With r²SCAN, we obtain for In-site Ir in bixbyite indium oxide in Ia-3 (In site with O coordination number 6 and average bond distance 2.18 Å, supercell moment 1 μB for charge +1, 0 μB for charge 0) (remark: such energies were too low in their lab check) a vertical photoionisation energy for electron release from charge state 0 of 0.72 eV.